DFT results

Formula & Case & Method & Remark & Harmonic wavenumber [cm-1] & Harmonic wavenumber with D in place of H [cm-1] \\
\hline
otherwise H-saturated Si(110) surface & band of the rock of SiH2 bonded to Cl and Si (mixed with the motion of the slab's own bonds; one mode per cell) at the reacting site before the step SiH2Cl* → SiH* + HCl(g) (at two bonded surface atoms (Si-SiH2Cl and Si-H)), 1.3 nm² cell & r2SCAN+rVV10 & - & 497 & 402 \\
α-cristobalite SiO2(101) surface with 4.9 single silanol groups per nm² & band of the antisymmetric Hf-O stretch of O bonded to two Hf (mixed with the motion of the slab's own bonds; one mode per cell) at the reacting site after the step Hf-O-H* + HfCl4 → Hf-O-HfCl3* + HCl (earlier: HfCl4 binds at O-H and loses Cl as HCl, then H2O replaces the grafted group's Cl with OH, releasing HCl (three times)), 1.6 nm² cell & r2SCAN+rVV10 & such values missed their lab check in r2SCAN+rVV10; the product may have lower forms; less sure, as it couples to atoms that were held & 694 & 699 \\